First-principles data

Ba<sub>3</sub>V<sub>2</sub>O<sub>7</sub> [I4/mmm, no. 139] by r2SCAN meta-GGA -> bulk modulus 127 GPa
GdV<sub>2</sub>O<sub>4</sub> [Pnma, no. 62] by r²SCAN+rVV10 -> bulk modulus 197 GPa
NaNi<sub>3</sub>O<sub>5</sub> [P2<sub>1</sub>/m, no. 11] by r2SCAN meta-GGA -> bulk modulus 125 GPa
Ni<sub>3</sub>TeSe [R3, no. 146] by r²SCAN+rVV10 -> bulk modulus 113 GPa
Mn<sub>11</sub>Pd<sub>21</sub> [P4/mmm, no. 123] by GGA-PBEsol -> bulk modulus 173 GPa
GeMoO<sub>2</sub> [R-3m, no. 166] by r²SCAN+rVV10 -> bulk modulus 157 GPa
GdCoSn2 [Cmcm] by r2SCAN meta-GGA -> bulk modulus 85 GPa
CsYSe<sub>2</sub> [R-3m, no. 166] by r2SCAN meta-GGA -> bulk modulus 38 GPa
Bi<sub>2</sub>MgO<sub>4</sub> [C2/m, no. 12] by r²SCAN+rVV10 -> bulk modulus 67 GPa
NaHf<sub>5</sub>N<sub>6</sub> [C2/m, no. 12] by r2SCAN meta-GGA -> bulk modulus 244 GPa
Sr<sub>3</sub>MoO<sub>6</sub> [R-3, no. 148] by r²SCAN+U -> bulk modulus 102 GPa
MgHf<sub>3</sub>N [Cmcm, no. 63] by r2SCAN meta-GGA -> bulk modulus 123 GPa
BiSb<sub>24</sub>As<sub>7</sub>S<sub>48</sub> [Cm, no. 8] by r²SCAN+D4 -> bulk modulus 24 GPa
Sc<sub>15</sub>In<sub>16</sub>ZrS<sub>48</sub> [P1, no. 1] by r²SCAN+rVV10 -> bulk modulus 41 GPa
ordered Ag<sub>2</sub>ZnSn<sub>0.125</sub>Si<sub>0.875</sub>O<sub>4</sub> [P1, no. 1] by r2SCAN meta-GGA -> bulk modulus 110 GPa
Fe<sub>2</sub>V<sub>4</sub>O<sub>13</sub> [P2<sub>1</sub>/c, no. 14] by r²SCAN+U -> bulk modulus 43 GPa